Simulation summary

gaseous SnClBr2, name: dibromochlorotin by G0W0@ωB97X-D3(BJ)//ωB97X-D3(BJ) (remark: not checked against measurements) → binding energy of occupied level 7 (counted from the highest, with levels of like energy grouped) 12.3 eV, binding energy of occupied level 8 (counted from the highest, with levels of like energy grouped) 12.6 eV, binding energy of occupied level 9 (counted from the highest, with levels of like energy grouped) 12.9 eV, binding energy of occupied level 10 (counted from the highest, with levels of like energy grouped) 13.0 eV, binding energy of occupied level 11 (counted from the highest, with levels of like energy grouped) 13.2 eV, binding energy of occupied level 12 (counted from the highest, with levels of like energy grouped) 13.5 eV
gaseous SiMe3(iPr), name: isopropyltrimethylsilane by G0W0@ωB97X-D3(BJ)//ωB97X-D3(BJ) → binding energy of occupied level 7 (counted from the highest, with levels of like energy grouped) 14.3 eV, binding energy of occupied level 8 (counted from the highest, with levels of like energy grouped) 14.8 eV, binding energy of occupied level 9 (counted from the highest, with levels of like energy grouped) 15.3 eV, binding energy of occupied level 10 (counted from the highest, with levels of like energy grouped) 16.0 eV, binding energy of occupied level 11 (counted from the highest, with levels of like energy grouped) 19.2 eV